According to r2SCAN, MnZnSe2 in P3m1 has a net spin moment of 0.00 μB per atom.